DFT results

Compound, Symmetry, System, Method, Remark, Result
orthorhombic Ti₂VSi₂Ge(010) slab, Cmmm, 4.3 Å film, HSE06 hybrid DFT, -, calculated electronic band gap 0.00 eV
rhombohedral Sb₄SSeTe₄, R3m, "arsenic-for-sulfur substitution (AsS), 1 in 4", HSE06+D3(BJ), -, calculated largest E_g near the Fermi energy 0.287 eV; calculated gap between the highest occupied and lowest unoccupied levels 0.000 eV
GaBr2, -, "(001) film, about 10 Å thick", DFT-LDA, -, conduction band minimum below the vacuum level 4.07 eV
rhombohedral La₂YScO₆, R3, -, MACE-MPA-0 (machine-learned potential), -, bulk modulus B 119 GPa
tetragonal Ge₃Si₂C, I4̄m2, -, OFR2, doubtful: it includes the strain energy of another functional's geometry, formation energy from the elements 0.35 eV/atom
hexagonal CaNiPd₃Ga₆, P6̄m2, -, DFT (PBEsol), -, DOS near E_F (about ±0.4 eV) 0.360 states/eV per atom; max. Γ phonon freq. (computed cell) 217.3 cm^-1; mixing enthalpy with respect to P6̄m2 CaPd₄Ga₆ and P6̄m2 CaNi₄Ga₆ -13.42 meV atom⁻¹
B1 scandium monosulphide, -, -, r²SCAN+SOC, -, DOS near E_F (about ±0.4 eV) 0.532 states/eV per atom
La2Ir3NiP4, P-4m2, "neutral La vacancy, 40-atom cell", r2SCAN meta-GGA, -, DOS near E_F (about ±0.4 eV) 0.496 states/eV per atom
V₂MnPd₈, -, "(100) slab, about 13 Å thick (on the ordered crystal's own axes), with Ag for the outermost Pd", HSE06 hybrid DFT, -, DOS near E_F (about ±0.2 eV) 0.295 states/eV per atom; near-E_F spin polarization 5.72 %; maximum site-projected spin moment 4.478 μB
monoclinic Sr₄Mg₂Bi₃P, Cm, -, r2SCAN meta-GGA, -, calculated electronic band gap 0.90 eV
TiSnPt₂Se₈, -, "vanadium-for-platinum substitution (site 1 of 2) in a sheet, 1 in 6", HSE03, -, calculated largest E_g near the Fermi energy 0.889 eV; calculated gap between the highest occupied and lowest unoccupied levels 0.889 eV; M_tot per cell 1 μB; maximum site-projected spin moment 1.275 μB
cubic BaCuAs(001) slab, P2₁3, 13.2 Å film, HSEsol, -, calculated minimum direct energy gap 1.503 eV